{"formula": "vapor-phase reaction of CoCl₂(TMEDA) with AlH₃ to form CoHCl(TMEDA) and AlH₂Cl", "case": "tmeda: tetramethylethylenediamine", "xc": "collision-limit rate theory on ωB97M-V//ωB97X-D3(BJ)", "remark": "not checked against measurements; no saddle was found, and the real rate may be far lower; the pair may be trapped as a complex", "upper bound on log10(k_∞/cm³ molecule⁻¹ s⁻¹) at 100 °C": -10.7, "upper bound on log10(k_∞/cm³ molecule⁻¹ s⁻¹) at 200 °C": -10.1, "upper bound on log10(k_∞/cm³ molecule⁻¹ s⁻¹) at 300 °C": -9.8, "upper bound on log10(k_∞/cm³ molecule⁻¹ s⁻¹) at 400 °C": -9.6}
{"formula": "gas-phase reaction between VOCl₃ and SiH₃ yielding VOCl₂ and SiH₃Cl by abstraction", "xc": "collision theory for hard spheres 5 Å across", "remark": "not checked against measurements; no saddle was found, and the real rate may be far lower; one step's saddle wasn't found in DFT", "upper bound on log10(k_∞/cm³ molecule⁻¹ s⁻¹) at 100 °C": -9.4, "upper bound on log10(k_∞/cm³ molecule⁻¹ s⁻¹) at 200 °C": -9.3, "upper bound on log10(k_∞/cm³ molecule⁻¹ s⁻¹) at 300 °C": -9.3, "upper bound on log10(k_∞/cm³ molecule⁻¹ s⁻¹) at 400 °C": -9.2}
{"formula": "HfI₄ + Al(CH₃)₂Cl → HfClI₃ + Al(CH₃)₂I (gas-phase ligand exchange)", "xc": "collision-limit rate theory on ωB97M-V//ωB97X-D3(BJ)", "remark": "not checked against measurements; no saddle was found, and the real rate may be far lower", "upper bound on log10(k_∞/cm³ molecule⁻¹ s⁻¹) at 100 °C": -9.6, "upper bound on log10(k_∞/cm³ molecule⁻¹ s⁻¹) at 200 °C": -9.6, "upper bound on log10(k_∞/cm³ molecule⁻¹ s⁻¹) at 300 °C": -9.5, "upper bound on log10(k_∞/cm³ molecule⁻¹ s⁻¹) at 400 °C": -9.5}
{"formula": "protolytic elimination of HCl from IrCl(CO)₃ + CH₃OH to form Ir(CH₃O)(CO)₃ in the gas phase", "xc": "collision-limit rate theory on r2SCAN-D4//ωB97X-D3(BJ)", "remark": "the same calculation in ωB97M-V missed its lab check on rates; no saddle was found, and the real rate may be far lower", "upper bound on log10(k_∞/cm³ molecule⁻¹ s⁻¹) at 100 °C": -21.3, "upper bound on log10(k_∞/cm³ molecule⁻¹ s⁻¹) at 200 °C": -18.9, "upper bound on log10(k_∞/cm³ molecule⁻¹ s⁻¹) at 300 °C": -17.3, "upper bound on log10(k_∞/cm³ molecule⁻¹ s⁻¹) at 400 °C": -16.2}
{"formula": "NbI₅ + Zn(C₂H₅)₂ → Nb(C₂H₅)I₄ + Zn(C₂H₅)I (gas-phase ligand exchange)", "xc": "collision theory for hard spheres 5 Å across", "remark": "not checked against measurements; no saddle was found, and the real rate may be far lower; one step's saddle wasn't found in DFT", "upper bound on log10(k_∞/cm³ molecule⁻¹ s⁻¹) at 100 °C": -9.7, "upper bound on log10(k_∞/cm³ molecule⁻¹ s⁻¹) at 200 °C": -9.6, "upper bound on log10(k_∞/cm³ molecule⁻¹ s⁻¹) at 300 °C": -9.6, "upper bound on log10(k_∞/cm³ molecule⁻¹ s⁻¹) at 400 °C": -9.5}
{"formula": "gas-phase protolysis Rh(acac)(cod) + CH3OH → Rh(CH3O)(cod) + Hacac", "case": "Hacac: acetylacetone (enol), acac: acetylacetonate, cod: 1,5-cyclooctadiene", "xc": "collision-limit rate theory on ωB97M-V//ωB97X-D3(BJ)", "remark": "this method missed its lab check on rates; no saddle was found, and the real rate may be far lower", "upper bound on log10(k_∞/cm³ molecule⁻¹ s⁻¹) at 100 °C": -27.0, "upper bound on log10(k_∞/cm³ molecule⁻¹ s⁻¹) at 200 °C": -22.9, "upper bound on log10(k_∞/cm³ molecule⁻¹ s⁻¹) at 300 °C": -20.3, "upper bound on log10(k_∞/cm³ molecule⁻¹ s⁻¹) at 400 °C": -18.4}
{"formula": "gas-phase insertion reaction of SiCl₂ with HfCl₄ giving Hf(SiCl₃)Cl₃", "xc": "collision-limit rate theory on CCSD(T)//ωB97X-D3(BJ)", "remark": "the same calculation in ωB97M-V missed its lab check on rates; no saddle was found, and the real rate may be far lower; may be far slower at low pressure; the bond is only partly broken in the product", "upper bound on log10(k_∞/cm³ molecule⁻¹ s⁻¹) at 100 °C": -9.9, "upper bound on log10(k_∞/cm³ molecule⁻¹ s⁻¹) at 200 °C": -10.7, "upper bound on log10(k_∞/cm³ molecule⁻¹ s⁻¹) at 300 °C": -11.3, "upper bound on log10(k_∞/cm³ molecule⁻¹ s⁻¹) at 400 °C": -11.6}
{"formula": "TaBr₅ + BH₃ → TaHBr₄ + BH₂Br (gas-phase ligand exchange)", "xc": "collision-limit rate theory on PW6B95-D3(BJ)//ωB97X-D3(BJ)", "remark": "not checked against measurements; no saddle was found, and the real rate may be far lower", "upper bound on log10(k_∞/cm³ molecule⁻¹ s⁻¹) at 100 °C": -11.9, "upper bound on log10(k_∞/cm³ molecule⁻¹ s⁻¹) at 200 °C": -11.1, "upper bound on log10(k_∞/cm³ molecule⁻¹ s⁻¹) at 300 °C": -10.5, "upper bound on log10(k_∞/cm³ molecule⁻¹ s⁻¹) at 400 °C": -10.1}
{"formula": "the gas-phase reaction Hf(CH3CH2NCH3)4 + SiH3OH → Hf(CH3CH2NCH3)3(OSiH3) + CH3CH2NHCH3", "case": "second reactant: a molecular model of a lone silanol, in its smallest model; surface modeled: silica", "xc": "collision theory for hard spheres 5 Å across", "remark": "not checked against measurements; no saddle was found, and the real rate may be far lower", "upper bound on log10(k_∞/cm³ molecule⁻¹ s⁻¹) at 100 °C": -9.5, "upper bound on log10(k_∞/cm³ molecule⁻¹ s⁻¹) at 200 °C": -9.4, "upper bound on log10(k_∞/cm³ molecule⁻¹ s⁻¹) at 300 °C": -9.4, "upper bound on log10(k_∞/cm³ molecule⁻¹ s⁻¹) at 400 °C": -9.3}
{"formula": "gas-phase protolysis Rh(C2H4)2(acac) + CH3OH → Rh(C2H4)2(CH3O) + Hacac", "case": "Hacac: acetylacetone (enol), acac: acetylacetonate", "xc": "collision-limit rate theory on ωB97M-V//ωB97X-D3(BJ)", "remark": "this method missed its lab check on rates; no saddle was found, and the real rate may be far lower", "upper bound on log10(k_∞/cm³ molecule⁻¹ s⁻¹) at 100 °C": -26.5, "upper bound on log10(k_∞/cm³ molecule⁻¹ s⁻¹) at 200 °C": -22.5, "upper bound on log10(k_∞/cm³ molecule⁻¹ s⁻¹) at 300 °C": -19.8, "upper bound on log10(k_∞/cm³ molecule⁻¹ s⁻¹) at 400 °C": -18.0}
{"formula": "the gas-phase oxidative addition Co(CO)3 + SiH4 → CoH(SiH3)(CO)3", "xc": "collision-limit rate theory on CCSD(T)//ωB97X-D3(BJ)", "remark": "the same calculation in ωB97M-V missed its lab check on rates; no saddle was found, and the real rate may be far lower; one step's saddle wasn't found in DFT; may be far slower at low pressure; the bond is only partly broken in the product", "upper bound on log10(k_∞/cm³ molecule⁻¹ s⁻¹) at 100 °C": -9.4, "upper bound on log10(k_∞/cm³ molecule⁻¹ s⁻¹) at 200 °C": -9.3, "upper bound on log10(k_∞/cm³ molecule⁻¹ s⁻¹) at 300 °C": -9.3, "upper bound on log10(k_∞/cm³ molecule⁻¹ s⁻¹) at 400 °C": -9.2}
{"formula": "HfCl₄ + BH₃ → HfHCl₃ + BH₂Cl (gas-phase ligand exchange)", "xc": "collision-limit rate theory on ωB97M-V//ωB97X-D3(BJ)", "remark": "not checked against measurements; no saddle was found, and the real rate may be far lower", "upper bound on log10(k_∞/cm³ molecule⁻¹ s⁻¹) at 100 °C": -21.4, "upper bound on log10(k_∞/cm³ molecule⁻¹ s⁻¹) at 200 °C": -18.5, "upper bound on log10(k_∞/cm³ molecule⁻¹ s⁻¹) at 300 °C": -16.6, "upper bound on log10(k_∞/cm³ molecule⁻¹ s⁻¹) at 400 °C": -15.3}
{"formula": "protolysis reaction AlCl₃(g) + HN(CH₃)₂(g) → Al(N(CH₃)₂)Cl₂(g) + HCl(g)", "xc": "collision-limit rate theory on CCSD(T)//ωB97X-D3(BJ)", "remark": "the same calculation in ωB97M-V missed its lab check on rates; no saddle was found, and the real rate may be far lower; the pair may be trapped as a complex", "upper bound on log10(k_∞/cm³ molecule⁻¹ s⁻¹) at 100 °C": -17.3, "upper bound on log10(k_∞/cm³ molecule⁻¹ s⁻¹) at 200 °C": -15.8, "upper bound on log10(k_∞/cm³ molecule⁻¹ s⁻¹) at 300 °C": -14.8, "upper bound on log10(k_∞/cm³ molecule⁻¹ s⁻¹) at 400 °C": -14.1}
{"formula": "AlF₃ + Al(CH₃)₂Cl → AlClF₂ + Al(CH₃)₂F (gas-phase ligand exchange)", "xc": "collision-limit rate theory on PW6B95-D3(BJ)//ωB97X-D3(BJ)", "remark": "not checked against measurements; no saddle was found, and the real rate may be far lower; the pair may be trapped as a complex", "upper bound on log10(k_∞/cm³ molecule⁻¹ s⁻¹) at 100 °C": -9.6, "upper bound on log10(k_∞/cm³ molecule⁻¹ s⁻¹) at 200 °C": -9.5, "upper bound on log10(k_∞/cm³ molecule⁻¹ s⁻¹) at 300 °C": -9.5, "upper bound on log10(k_∞/cm³ molecule⁻¹ s⁻¹) at 400 °C": -9.4}
{"formula": "ligand-exchange channel of the gas-phase RhCl(CO)₂ + SiH₃N(CH₃)₂ reaction leading to Rh(N(CH₃)₂)(CO)₂ + SiH₃Cl", "xc": "collision-limit rate theory on PW6B95-D3(BJ)//ωB97X-D3(BJ)", "remark": "not checked against measurements; no saddle was found, and the real rate may be far lower; the pair may be trapped as a complex", "upper bound on log10(k_∞/cm³ molecule⁻¹ s⁻¹) at 100 °C": -14.2, "upper bound on log10(k_∞/cm³ molecule⁻¹ s⁻¹) at 200 °C": -13.4, "upper bound on log10(k_∞/cm³ molecule⁻¹ s⁻¹) at 300 °C": -12.9, "upper bound on log10(k_∞/cm³ molecule⁻¹ s⁻¹) at 400 °C": -12.5}
{"formula": "gas-phase reaction SiCl3(CH2CH2CH3) + Si(O)(OSiH3)2 → SiCl(OSiH3)2(OSiCl2(CH2CH2CH3))", "case": "second reactant: a molecular model of a silanone, which is an Si=O; surface modeled: silica", "xc": "collision theory for hard spheres 5 Å across", "remark": "not checked against measurements; no saddle was found, and the real rate may be far lower", "upper bound on log10(k_∞/cm³ molecule⁻¹ s⁻¹) at 100 °C": -9.6, "upper bound on log10(k_∞/cm³ molecule⁻¹ s⁻¹) at 200 °C": -9.5, "upper bound on log10(k_∞/cm³ molecule⁻¹ s⁻¹) at 300 °C": -9.5, "upper bound on log10(k_∞/cm³ molecule⁻¹ s⁻¹) at 400 °C": -9.5}
{"formula": "gas-phase reaction between MoO₂Cl₂ and SiH₃ yielding MoO₂Cl and SiH₃Cl by abstraction", "xc": "collision theory for hard spheres 5 Å across", "remark": "not checked against measurements; no saddle was found, and the real rate may be far lower; a second search found a slower path, over a saddle", "upper bound on log10(k_∞/cm³ molecule⁻¹ s⁻¹) at 100 °C": -9.4, "upper bound on log10(k_∞/cm³ molecule⁻¹ s⁻¹) at 200 °C": -9.3, "upper bound on log10(k_∞/cm³ molecule⁻¹ s⁻¹) at 300 °C": -9.3, "upper bound on log10(k_∞/cm³ molecule⁻¹ s⁻¹) at 400 °C": -9.2}
{"formula": "gas-phase ligand exchange Sc(MeCp)3 + AlH3 → ScH(MeCp)2 + AlH2(MeCp)", "xc": "collision-limit rate theory on ωB97M-V//ωB97X-D3(BJ)", "remark": "not checked against measurements; no saddle was found, and the real rate may be far lower; the pair may be trapped as a complex", "upper bound on log10(k_∞/cm³ molecule⁻¹ s⁻¹) at 100 °C": -9.6, "upper bound on log10(k_∞/cm³ molecule⁻¹ s⁻¹) at 200 °C": -9.4, "upper bound on log10(k_∞/cm³ molecule⁻¹ s⁻¹) at 300 °C": -9.3, "upper bound on log10(k_∞/cm³ molecule⁻¹ s⁻¹) at 400 °C": -9.3}
{"formula": "protolytic elimination of HCl from CoCl₂ + HI to form CoClI in the gas phase", "xc": "collision-limit rate theory on PW6B95-D3(BJ)//ωB97X-D3(BJ)", "remark": "the same calculation in ωB97M-V missed its lab check on rates; no saddle was found, and the real rate may be far lower", "upper bound on log10(k_∞/cm³ molecule⁻¹ s⁻¹) at 100 °C": -9.6, "upper bound on log10(k_∞/cm³ molecule⁻¹ s⁻¹) at 200 °C": -9.5, "upper bound on log10(k_∞/cm³ molecule⁻¹ s⁻¹) at 300 °C": -9.5, "upper bound on log10(k_∞/cm³ molecule⁻¹ s⁻¹) at 400 °C": -9.4}
{"formula": "SnCl₂ + BH₃ → SnHCl + BH₂Cl (gas-phase ligand exchange)", "xc": "collision-limit rate theory on ωB97M-V//ωB97X-D3(BJ)", "remark": "not checked against measurements; no saddle was found, and the real rate may be far lower", "upper bound on log10(k_∞/cm³ molecule⁻¹ s⁻¹) at 100 °C": -15.3, "upper bound on log10(k_∞/cm³ molecule⁻¹ s⁻¹) at 200 °C": -13.9, "upper bound on log10(k_∞/cm³ molecule⁻¹ s⁻¹) at 300 °C": -12.9, "upper bound on log10(k_∞/cm³ molecule⁻¹ s⁻¹) at 400 °C": -12.2}
{"formula": "the gas-phase oxidative addition RhH(CO)3 + SiH2Cl2 → RhH2(SiHCl2)(CO)3", "xc": "collision-limit rate theory on CCSD(T)//ωB97X-D3(BJ)", "remark": "the same calculation in ωB97M-V missed its lab check on rates; no saddle was found, and the real rate may be far lower; may be far slower at low pressure", "upper bound on log10(k_∞/cm³ molecule⁻¹ s⁻¹) at 100 °C": -9.6, "upper bound on log10(k_∞/cm³ molecule⁻¹ s⁻¹) at 200 °C": -9.5, "upper bound on log10(k_∞/cm³ molecule⁻¹ s⁻¹) at 300 °C": -9.5, "upper bound on log10(k_∞/cm³ molecule⁻¹ s⁻¹) at 400 °C": -9.6}
{"formula": "protolysis reaction ScCl₃(g) + (CH₃)₂NNH₂(g) → Sc(CH₃N(CH₃)NH)Cl₂(g) + HCl(g)", "xc": "collision-limit rate theory on PW6B95-D3(BJ)//ωB97X-D3(BJ)", "remark": "the same calculation in ωB97M-V missed its lab check on rates; no saddle was found, and the real rate may be far lower; the pair may be trapped as a complex", "upper bound on log10(k_∞/cm³ molecule⁻¹ s⁻¹) at 100 °C": -12.4, "upper bound on log10(k_∞/cm³ molecule⁻¹ s⁻¹) at 200 °C": -12.0, "upper bound on log10(k_∞/cm³ molecule⁻¹ s⁻¹) at 300 °C": -11.7, "upper bound on log10(k_∞/cm³ molecule⁻¹ s⁻¹) at 400 °C": -11.5}
{"formula": "protolysis reaction AlCl₃(g) + (CH₃)₃CNH₂(g) → Al((CH₃)₃CNH)Cl₂(g) + HCl(g)", "xc": "collision-limit rate theory on PW6B95-D3(BJ)//ωB97X-D3(BJ)", "remark": "the same calculation in ωB97M-V missed its lab check on rates; no saddle was found, and the real rate may be far lower; the pair may be trapped as a complex", "upper bound on log10(k_∞/cm³ molecule⁻¹ s⁻¹) at 100 °C": -18.0, "upper bound on log10(k_∞/cm³ molecule⁻¹ s⁻¹) at 200 °C": -16.4, "upper bound on log10(k_∞/cm³ molecule⁻¹ s⁻¹) at 300 °C": -15.4, "upper bound on log10(k_∞/cm³ molecule⁻¹ s⁻¹) at 400 °C": -14.7}
{"formula": "the gas-phase ligand exchange Ti(CH3)Cl3 + AlH3 → TiH(CH3)Cl2 + AlH2Cl", "xc": "collision-limit rate theory on r2SCAN-D4//ωB97X-D3(BJ)", "remark": "not checked against measurements; no saddle was found, and the real rate may be far lower", "upper bound on log10(k_∞/cm³ molecule⁻¹ s⁻¹) at 100 °C": -12.8, "upper bound on log10(k_∞/cm³ molecule⁻¹ s⁻¹) at 200 °C": -11.7, "upper bound on log10(k_∞/cm³ molecule⁻¹ s⁻¹) at 300 °C": -11.0, "upper bound on log10(k_∞/cm³ molecule⁻¹ s⁻¹) at 400 °C": -10.5}